amorphous GaZnO_x (Ga/Zn = 2/1), O atom (bonded to 3 Ga; to 3 Ga and 1 Zn without the defect; 3.39 Å from the defect) at interstitial H (charge +1; as a hydroxyl; nearest metals Ga at 2.4 Å, Ga at 2.4 Å, Ga at 2.6 Å, Ga at 2.9 Å and Ga at 2.9 Å) by HSE06 on r2SCAN geometries (remark: such values missed their lab check; a learned potential made the glass; includes a lasting rearrangement of the glass) → ¹⁷O quadrupole coupling C_Q (eQV_zz/h) 4.82 MHz
amorphous In-Ga-Zn oxide (In:Ga:Zn = 2:3:1), O atom (bonded to 1 Ga and 2 Zn; 2.90 Å from the defect) at interstitial H (charge -1; as a hydroxyl; nearest metals Ga at 2.3 Å, In at 2.8 Å, In at 2.8 Å, In at 2.9 Å and Ga at 2.9 Å) by DFT (r2SCAN) (remark: such values missed their lab check; a learned potential made the glass; metals trap two of the electrons, and in HSE06 such forms are almost never as stable as charge +1; includes a lasting rearrangement of the glass) → ¹⁷O quadrupole coupling C_Q (eQV_zz/h) 4.47 MHz, quadrupole asymmetry parameter η 0.64
amorphous In-Ga oxide (In:Ga = 3:1), O atom (bonded to 3 In and 1 Ga; 3.78 Å from the defect) at an O vacancy holding one H (charge -1; as H on metal; the missing O was bonded to 3 In and 1 Ga; nearest metals In at 1.9 Å, In at 2.0 Å, Ga at 2.1 Å, In at 2.7 Å and Ga at 3.7 Å) by LAK on r2SCAN geometries (remark: such values missed their lab check; a learned potential made the glass; it may ionize in a larger cell; metals trap two of the electrons, and in HSE06 such forms are almost never as stable as charge +1) → ¹⁷O quadrupole coupling C_Q (eQV_zz/h) -1.99 MHz
amorphous Ga-Zn oxide (Ga:Zn = 1:1), O atom (bonded to 2 Ga and 1 Zn; 4.00 Å from the defect) at interstitial H (charge +1; as a hydroxyl; nearest metals Ga at 2.4 Å, Zn at 2.7 Å, Ga at 2.8 Å, Zn at 2.8 Å and Ga at 3.4 Å) by HSE06 on r2SCAN geometries (remark: such values missed their lab check; a learned potential made the glass) → ¹⁷O quadrupole coupling C_Q (eQV_zz/h) 5.73 MHz
amorphous GaZnO_x (Ga/Zn = 1/5), O atom (bonded to 4 Zn; 3.75 Å from the defect) at interstitial H (charge -1; as a hydroxyl; nearest metals Ga at 2.4 Å, Zn at 2.4 Å, Zn at 2.8 Å, Zn at 3.0 Å and Zn at 3.1 Å) by LAK on r2SCAN geometries (remark: such values missed their lab check; a learned potential made the glass; metals trap two of the electrons, and in HSE06 such forms are almost never as stable as charge +1; includes a lasting rearrangement of the glass) → ¹⁷O quadrupole coupling C_Q (eQV_zz/h) 1.46 MHz
a-InGaZnO (In:Ga:Zn = 3:2:1), O atom (bonded to 3 In and 1 Ga at 1.87 to 2.30 Å), sample 4, generated by quenching, no defect introduced by r2SCAN with semicore states (remark: such values missed their lab check; a learned potential made the glass) → ¹⁷O quadrupole coupling C_Q (eQV_zz/h) 2.62 MHz
amorphous InGaO_x (In/Ga = 1/2), O atom (bonded to 1 In and 2 Ga at 1.84 to 2.13 Å), sample 6, generated by quenching, no defect introduced by r2SCAN with semicore states (remark: such values missed their lab check; a learned potential made the glass) → ¹⁷O quadrupole coupling C_Q (eQV_zz/h) 5.20 MHz
low-density a-InGaZnO4 (ρ = 5.53 g/cm³), O atom (bonded to 2 In, 1 Ga and 1 Zn; 2.85 Å from the defect) at interstitial H (charge -1; as H on metal; nearest metals Ga at 1.5 Å, Ga at 2.7 Å, Ga at 2.8 Å, Ga at 3.2 Å and Zn at 3.3 Å) by HSE06 on r2SCAN geometries (remark: such values missed their lab check; a learned potential made the glass; usually not the lowest form at this charge; includes a lasting rearrangement of the glass) → ¹⁷O quadrupole coupling C_Q (eQV_zz/h) -2.15 MHz
a-InGaZnO (In:Ga:Zn = 4:1:1), O atom (bonded to 1 In, 1 Ga and 2 Zn; 3.61 Å from the defect) at an O vacancy holding one H (charge -1; as H on metal; the missing O was bonded to 2 In, 1 Ga and 1 Zn; nearest metals In at 1.7 Å, Ga at 1.8 Å, Zn at 2.3 Å, In at 2.5 Å and Zn at 3.8 Å) by LAK on r2SCAN geometries (remark: such values missed their lab check; a learned potential made the glass; metals trap two of the electrons, and in HSE06 such forms are almost never as stable as charge +1) → ¹⁷O quadrupole coupling C_Q (eQV_zz/h) -2.91 MHz
a-InGaZnO (In:Ga:Zn = 2:1:3), O atom (bonded to 4 Zn; 3.42 Å from the defect) at an O vacancy (charge 0; the missing O was bonded to 2 In and 2 Zn; nearest metals In at 1.3 Å, Zn at 2.1 Å, In at 2.4 Å, Zn at 3.1 Å and Zn at 3.1 Å) by LAK on r2SCAN geometries (remark: such values missed their lab check; a learned potential made the glass) → ¹⁷O quadrupole coupling C_Q (eQV_zz/h) 2.45 MHz
amorphous In-Ga-Zn oxide (In:Ga:Zn = 2:1:2), O atom (bonded to 2 In, 1 Ga and 1 Zn; 3.18 Å from the defect) at interstitial H (charge -1; as H on metal; nearest metals Zn at 1.7 Å, Ga at 2.0 Å, Zn at 2.0 Å, Ga at 3.1 Å and Zn at 3.2 Å) by HSE06 on r2SCAN geometries (remark: such values missed their lab check; a learned potential made the glass; usually not the lowest form at this charge) → ¹⁷O quadrupole coupling C_Q (eQV_zz/h) 3.72 MHz
amorphous InZnO_x (In/Zn = 1/1), O atom (bonded to 4 Zn; 2.86 Å from the defect) at interstitial H (charge -1; as H on metal; nearest metals Zn at 1.6 Å, In at 2.0 Å, Zn at 2.4 Å, Zn at 2.7 Å and Zn at 3.1 Å) by HSE06 on r2SCAN geometries (remark: such values missed their lab check; a learned potential made the glass; usually not the lowest form at this charge; includes a lasting rearrangement of the glass) → ¹⁷O quadrupole coupling C_Q (eQV_zz/h) 2.36 MHz
amorphous In-Ga-Zn oxide (In:Ga:Zn = 1:3:6), O atom (bonded to 4 Zn; 3.22 Å from the defect) at interstitial H (charge +1; as a hydroxyl; nearest metals Zn at 2.3 Å, Zn at 2.4 Å, Ga at 2.5 Å, Zn at 2.6 Å and Ga at 2.7 Å) by DFT (r2SCAN) (remark: such values missed their lab check; a learned potential made the glass) → ¹⁷O quadrupole coupling C_Q (eQV_zz/h) -3.01 MHz, quadrupole asymmetry parameter η 0.32
a-InGaZnO (In:Ga:Zn = 1:2:1), O atom (bonded to 4 In; 2.75 Å from the defect) at an O vacancy holding two H (charge +2; as one H on metal and a hydroxyl; the missing O was bonded to 2 In, 1 Ga and 1 Zn; nearest metals Zn at 2.0 Å, In at 2.2 Å, In at 2.3 Å, Ga at 2.5 Å and In at 3.4 Å) by HSE06 on r2SCAN geometries (remark: such values missed their lab check; a learned potential made the glass) → ¹⁷O quadrupole coupling C_Q (eQV_zz/h) -2.53 MHz
amorphous Ga2O3, O atom (bonded to 3 Ga at 1.85 to 1.95 Å) (the 3rd highest in coupling of 4 such), sample 7, generated by quenching, no defect introduced by LAK on r2SCAN geometries (remark: such values missed their lab check; a learned potential made the glass) → ¹⁷O quadrupole coupling C_Q (eQV_zz/h) 5.17 MHz
amorphous InGaO_x (In/Ga = 1/1), O atom (bonded to 3 In and 1 Ga; 3.85 Å from the defect) at an O vacancy holding two H (charge 0; as two H on metals; the missing O was bonded to 2 In and 2 Ga; nearest metals Ga at 2.2 Å, Ga at 2.2 Å, In at 2.3 Å, In at 2.8 Å and In at 3.4 Å) by LAK on r2SCAN geometries (remark: such values missed their lab check; a learned potential made the glass) → ¹⁷O quadrupole coupling C_Q (eQV_zz/h) 2.37 MHz